A-type lanthanum oxide, zinc-on-lanthanum substitution (Zn_La), charge 0, spin 1/2, about Cs symmetry, nucleus: La with 7 O at 2.34 to 2.80 Å, 2.8 Å from the atom with the most spin, mean of 2 alike | HSE06 (remark: a lower, rearranged state exists) | atomic spin population (Voronoi partitioning) -0.005 electrons | p-orbital spin population in the atom's PAW sphere -0.001 electrons | integrated d spin density inside the atomic PAW sphere -0.002 electrons